DFT results

r²SCAN+rVV10 on rev-vdW-DF2 geometries gives an ordered monolayer of the amine C10H6F17N (R-NH2 → RNH2*, R = 1H,1H,2H,2H-perfluorodecyl) on uncovered (110) surface of SnO₂ with the rutile structure (molecules packed at 1.86 per nm², 2 to a cell) (remark: this kind of calculation missed its lab check; sensitive to the slab's thickness; such changes were mostly too negative) a work function change upon coating (vacuum level shift, no band bending) of -1.35 eV.